crystal	space group	system	functional	remark	result	experiment
BaInSnH	P3m1	Ge substituting for In, 1 in 9	r2SCAN meta-GGA	-	lattice constant a 4.773 Å; lattice constant c 5.420 Å; mean distance from the doped site to its nearest neighbour 1.674 Å; change in volume per atom -0.589 %	-
tetragonal V$_{5}$Mo$_{4}$Rh(101) slab	P4/mmm, tetragonal	slab thickness = 5.9 Å	DFT (PBEsol)	-	surface energy 3.30 J/m²	-
tetragonal Ti$_{5}$AgAl$_{4}$	P4/mmm, tetragonal	neutral V$_{\mathrm{Al}}$ (site 1 of 2), 40-site supercell	r2SCAN meta-GGA	-	density of states within about 0.4 eV of the Fermi level 0.885 states/eV per atom	-
In4Ga2Sb5P	C2	-	r2SCAN+D4+SOC	doubtful: it includes the strain energy of another functional's geometry	energy of mixing from In2GaSb3 and In2GaP3 in the C2/m structure 5.589 meV/atom	-
tetragonal TaV$_{2}$Mn$_{3}$	P4/mmm, tetragonal	neutral Mn$_{\mathrm{V}}$, 24-site supercell	r2SCAN meta-GGA	doubtful: the cells may be in different spin or electronic states, so their differences needn't come from the stated change	mean outward shift of the defect site's first shell of neighbours 0.016 Å; largest shift of a host atom 0.069 Å	-
Ba4SbTe2Cl	I4/mmm	(100) surface, 3.4 Å film	r2SCAN+D3(BJ)-ATM	-	surface energy 0.42 J/m²	-
c-Zr3N4	I-43d	Li substituting for Zr, 1 in 12	WC	doubtful	calculated widest gap near the Fermi level 1.009 eV	undoped Zr3N4 (cubic Th3P4 type, I-43d): band gap = 1.6 eV (direct; spectroscopy combined with theory, soft X-ray spectroscopy)
Ta4WMo3	Pmmm	-	r2SCAN meta-GGA	-	density of states within about 0.4 eV of the Fermi level 0.779 states/eV per atom	-
MgPt5Pd2	I4/mmm	(100) surface, 5.8 Å film	DFT (PBEsol)	-	work function 5.22 eV	-
Ba2CdTeO6	Fm-3m	(110) surface, 5.9 Å film	HSE06 hybrid DFT	-	surface energy 0.99 J/m²	-
orthorhombic Na$_{4}$Ag$_{2}$PSb	Amm2, orthorhombic	neutral V$_{\mathrm{P}}$, vs. pure elements, 32 atoms/cell	r2SCAN meta-GGA	-	formation energy 2.41 eV	-
orthorhombic HfTi$_{2}$SiO$_{8}$	Imm2, orthorhombic	-	LAK	-	calculated smallest direct gap 2.314 eV	-
monoclinic Ga$_{2}$NP	Cm, monoclinic	neutral P$_{\mathrm{Ga}}$ (site 3 of 4), vs. pure elements, 32 atoms/cell	r2SCAN+D3(BJ)	doubtful: it includes the strain energy of another functional's geometry	formation energy 2.14 eV	-
hexagonal Zr$_{2}$Pt$_{2}$GaAl	P$\bar{6}$m2, hexagonal	neutral Ga$_{\mathrm{Zr}}$, 36-site supercell	TM	doubtful: the cells may differ in a second way, such as a distortion that only some of them made, so their differences needn't come from the stated change	density of states within about 0.4 eV of the Fermi level 0.620 states/eV per atom	-
AuSn$_{4}$	-	film, in (010) orientation,, around 12 angstroms thick, outermost tin swapped out for germanium	r2SCAN meta-GGA	-	calculated band gap 0.00 eV	-
Ti3In2	R-3m	-	TM	-	density of states within about 0.2 eV of the Fermi level 0.853 states/eV per atom; spin polarisation near the Fermi level -30.07 %; largest spin moment on one atom 0.622 μB	-
tetragonal FeZn$_{2}$(001) slab	I4$_{1}$/amd, tetragonal	slab thickness = 10.9 Å	r2SCAN meta-GGA	-	magnetic moment 0.87 μB per atom	-
rhombohedral HgZn$_{3}$S$_{3}$Te	R3m, rhombohedral	neutral V$_{\mathrm{S}}$ (site 1 of 3), vs. pure elements, 32 atoms/cell	DFT (PBEsol)	doubtful	formation energy 1.78 eV	-
orthorhombic MgTi$_{2}$CuZn$_{2}$CdSi$_{2}$	Amm2, orthorhombic	-	SG4	-	density of states within about 0.4 eV of the Fermi level 0.516 states/eV per atom; energy of mixing from Mg3CuZn2CdSi2 and Ti3CuZn2CdSi2 in the Amm2 structure -19.09 meV/atom	-
trigonal PtCoGe(11$\bar{2}$0) slab	P3m1, trigonal	slab thickness = 4.0 Å	HSE06 hybrid DFT	-	work function 4.66 eV	-
rhombohedral Ba$_{4}$Zn$_{2}$In	R$\bar{3}$m, rhombohedral	-	BEEF-vdW	doubtful: it includes the strain energy of another functional's geometry	formation energy -0.24 eV per atom	-
tetragonal ZrNi$_{8}$	I4/mmm, tetragonal	-	r2SCAN meta-GGA	-	formation energy -0.13 eV per atom	-
Rb2MgHF3	Immm	-	HISS+SOC	-	calculated smallest direct gap 7.253 eV; hole mass (harmonic mean over directions) 2.325 m_e	-
Y3Sc2Sb3	P63/mcm	-	DFT (PBEsol)	-	density of states within about 0.4 eV of the Fermi level 0.812 states/eV per atom	-
Cs2SrMnBr6	P-3m1	(10-10) surface, 20.0 Å film	HSE06 hybrid DFT	-	mean distance to the nearest neighbour 2.950 Å; distance between the film's outermost nuclei 18.15 Å; shortest distance between two atoms 2.698 Å	-
In2GaAlN2P2	Pm	-	DFT-LDA	doubtful: it includes the strain energy of another functional's geometry	energy of mixing from Ga3AlN2P2 and In3AlN2P2 in the R3m structure -10.97 meV/atom	-
trigonal Y$_{2}$Cu$_{6}$Al	P$\bar{3}$m1, trigonal	Sc$_{\mathrm{Y}}$, 1 out of 6	SevenNet-0 (machine-learned potential)	-	substitution energy 0.01 eV	-
tetragonal Sr$_{2}$CoPdN	P4/mmm, tetragonal	Ba$_{\mathrm{Sr}}$, 1 out of 12	r2SCAN+rVV10+SOC	-	density of states within about 0.4 eV of the Fermi level 0.430 states/eV per atom	-
monoclinic ordered Sn$_{0.25}$Si$_{0.75}$	Pm, monoclinic	Sb$_{\mathrm{Sn}}$ (site 3 of 3), 1 out of 6	TASK	-	density of states within about 0.4 eV of the Fermi level 0.182 states/eV per atom	-
rutile GeO2	P42/mnm	Mo substituting for Ge, 1 in 16	HSE06 hybrid DFT	doubtful: it includes the strain energy of another functional's geometry	substitution energy 0.09 eV	-
monoclinic TaMo$_{2}$Se$_{6}$	Cm, monoclinic	isolated sheet, 2 ML	rVV10	-	cleavage energy 0.52 J/m²	-
rhombohedral CuAgIrBr$_{6}$	R3, rhombohedral	-	DFT-LDA	-	calculated band gap 0.00 eV	-